Calculated properties

With GAM, we obtain for the (010) surface of RbNbS3 (Cmc21) (12.1 Å film) (remark: doubtful: the gap is so narrow that the bands may be crossed or inverted) a theoretical E_g (direct) of 0.017 eV.